Computed values

compound  space group  theory  remark  formation energy [eV/atom]
Rb<sub>2</sub>PdH<sub>2</sub>  I4/mmm  TM  -  -0.18
Y<sub>2</sub>Co<sub>2</sub>Ga  Immm  DFT (LDA)  doubtful: it includes the strain energy of another functional's geometry  -0.45
ScSnSbTe<sub>4</sub>  R3m  DFT (r2SCAN)  doubtful: it includes the strain energy of another functional's geometry  -0.62
Al<sub>2</sub>BP<sub>3</sub>  I-4m2  PET-OMat-S (machine-learned potential)  -  -0.34
InYO2  P63/mmc  hybrid DFT (HSE06)  -  -1.65
K<sub>2</sub>ZnCl<sub>4</sub>  I4/mmm  hybrid DFT (HSE06)  -  -1.73
Mn2InSbO6  R3  DFT (LDA)  not the ground state; doubtful: it includes the strain energy of another functional's geometry  -1.59
W<sub>2</sub>NbSi<sub>6</sub>  Fmmm  DFT-PBEsol  -  -0.49